With HISS, we obtain for an O vacancy defect (VO) in monoclinic HfZrO4 (HZO) [Pc] (O position, neighbour shell 2 Hf + 2 Zr averaging 2.19 Å, spin moment 1 μB at q = -1, 0 μB at q = -2) (remark: the host also self-traps holes; such values missed their lab check) an emission width at 0 K (hole capture at charge -2) of 0.49 eV.

With DD-r²SCAN, we obtain for a Co atom occupying a Si lattice site (CoSi) in 4H-silicon carbide (at the h site of Si, total magnetic moment 4 μ_B for q = -1 and 3 μ_B for q = -2) (remark: the spin is unsure; such values missed their lab check) an emission width at 0 K (electron capture at charge -1) of 0.36 eV and an emission width at 0 K (hole capture at charge -2) of 0.37 eV.

Calculations on a Re atom occupying a Ga lattice site (ReGa) in hexagonal gallium nitride (total magnetic moment 2 μB for q = +2 and 1 μB for q = +1) with HISS (remark: such values missed their lab check) yield an emission width at 0 K (electron capture at charge +2) of 0.38 eV and an emission width at 0 K (hole capture at charge +1) of 0.40 eV.

Calculations on a Ni interstitial defect paired with a substitutional Zn impurity (Ni_{i}–Zn_{Si}) in diamond cubic silicon (total magnetic moment 2 μB for q = 0 and 1 μB for q = -1) with DFT-HSE06 (remark: the spin is unsure; such values missed their lab check) yield an emission width at 0 K (electron capture at charge 0) of 0.09 eV and an emission width at 0 K (hole capture at charge -1) of 0.10 eV.

With DD-r²SCAN, we obtain for P on O's site in monoclinic HfO2 [P21/c] (on the O site with 3 Hf neighbours at a mean 2.08 Å, net spin 1 μB at charge +2 and 0 μB at charge +1, in a metastable form at charge +1) (remark: it has rearranged away from the named sites; one charge is never the lowest (negative U); the host also self-traps holes; such values missed their lab check) an emission width at 0 K (hole capture at charge +1) of 0.51 eV.

With DFT-r2SCAN, we obtain for a N-on-Si antisite (NSi) in beta-silicon nitride (total magnetic moment 0 μB for q = -1 and 1 μB for q = -2) (remark: such values missed their lab check) an emission width at 0 K (electron capture at charge -1) of 0.62 eV and an emission width at 0 K (hole capture at charge -2) of 0.63 eV.

Calculations on a Te atom occupying an O lattice site (TeO) in beta-gallium oxide (3-fold Ga-coordinated O site, mean distance 1.91 Å, total magnetic moment 1 μB for q = +3 and 0 μB for q = +2) with DFT-HSE06 (remark: one charge is never the lowest (negative U); such values missed their lab check) yield an emission width at 0 K (electron capture at charge +3) of 0.47 eV.

Calculations on Ir on Si's site in alpha-quartz SiO2 [P3221] (net spin 1 μB at charge +2 and 0 μB at charge +1) with DFT-HSE06 (remark: such values missed their lab check) yield an emission width at 0 K (electron capture at charge +2) of 0.55 eV.

With DFT-HSE06, we obtain for Ru on Al's site in alpha-Al2O3 [R-3c] (net spin 1 μB at charge -4 and 0 μB at charge -5) (remark: one charge is never the lowest (negative U); an unsure charge correction; such values missed their lab check) an emission width at 0 K (hole capture at charge -5) of 0.68 eV.